## W₄Hf₉S in No. 194, (0001) biaxial strain, ε = +1%
PBEsol results
density of states within about 0.4 eV of the Fermi level: 0.829 states/eV per atom
energy relative to the unstrained cell: 2.645 meV/atom
mean in-plane stress, positive in tension: 2.260 GPa

## ordered Ta₀.₅Nb₀.₅B in No. 9
PW91 results
density of states within about 0.4 eV of the Fermi level: 0.220 states/eV per atom

## Nb2WHfO8 in C2/m
r2SCAN results
density of states within about 0.4 eV of the Fermi level: 0.495 states/eV per atom

## TaNbC2 in C2/m, R-3m order
revPBE results
density of states within about 0.4 eV of the Fermi level: 0.334 states/eV per atom